According to PBE0-D3(BJ)//ωB97X-D3(BJ), the gas-phase dissociative ionization e⁻ + CrO2(OH)(OtBu) → CrO2(OtBu)⁺ + OH + 2 e⁻ (remark: not checked against measurements) has an E_th (thermochemical, 0 K) of 12.78 eV.

At the ωB97M-V//ωB97X-D3(BJ) level, the gas-phase ion-pair formation e⁻ + Zr(NH2)2(NMe2) → Zr(NH2)2⁻ + NMe2⁺ (rearranged) + e⁻ (remark: not checked against measurements) shows an E_th (thermochemical, 0 K) of 9.22 eV.